interstitial H near the interface of Si3N4 on the polar faces of Al0.25Ga0.75N, 5.4 Å into the amorphous Si3N4 from interface 2, the N face, (000-1), of Al0.25Ga0.75N against Si3N4, bonded to 1 N at charge +1, bonded to 1 Si at charge -1 by HSE06 (remark: one site in one model; a metastable level; includes a wider rearrangement of the stack; not converged with the cell's size; this method missed its lab check) => (0/-1) charge transition level above the VBM of Al<sub>0.25</sub>Ga<sub>0.75</sub>N 2.18 eV, energy from the 0/-1 defect transition level up to the Al<sub>0.25</sub>Ga<sub>0.75</sub>N CBM 1.54 eV, thermodynamic charge-state transition energy (0/-1) measured from the valence band top of amorphous Si<sub>3</sub>N<sub>4</sub> 1.48 eV, trap level (0/-1) below E<sub>C</sub> of a-Si<sub>3</sub>N<sub>4</sub> 2.96 eV
interstitial H near the interface of Al2O3 on Al0.25Ga0.75N(0001), 2.4 Å into the amorphous Al2O3 from interface 1, the Ga face, (0001), of Al0.25Ga0.75N against Al2O3, bonded to 1 O at charge +1, bonded to 3 Al at charge -1 by TASK (remark: one site in one model; its depth differs with its charge; the same calculation in HSE06 missed its lab check) => (+1/-1) charge transition level above the VBM of Al<sub>0.25</sub>Ga<sub>0.75</sub>N 2.59 eV
N dangling bond (backed by three Ga) near the interface of SiO2 on the polar faces of Al0.25Ga0.75N, d = 1.1 Å into Al0.25Ga0.75N, interface 2: N-polar Al0.25Ga0.75N(000-1)/SiO2 by TASK (remark: one site in one model; the defect moves or rebonds away from this site; not converged with the cell's size; the same calculation in HSE06 failed its lab check on Si and SiC) => (+1/0) charge transition level above the VBM of Al<sub>0.25</sub>Ga<sub>0.75</sub>N 0.99 eV